With hybrid DFT (HSE06), we obtain for K2AgSbS3 [Cm] a calculated minimum direct band gap of 2.12 eV and a density ρ of 3.18 g/cc.